Cs2RbCoCl6 (Fm-3m) was studied in DD-r2SCANH with spin-orbit coupling, where its calculated bandgap energy equals 5.33 eV.
AuTe2Br (Cmcm) was studied in r2SCAN+rVV10, where its electron density-of-states effective mass equals 1.00 m0, its m*e along the lightest axis equals 0.15 m0, its electron effective mass in the heaviest direction equals 1.04 m0, its energy of the next band above the CBM at the same k-point, relative to the CBM equals 0.11 eV, its hole density-of-states effective mass equals 1.88 m0 and its minimum eigenvalue of the hole effective-mass tensor equals 1.01 m0.
AgZnGaS3 (Cm) was studied in r2SCAN, where its mean atomic volume equals 20.9 A^3/atom.
Within r2SCAN, VP4 (C2/c) is found to have a net spin moment of 0.00 μB per atom.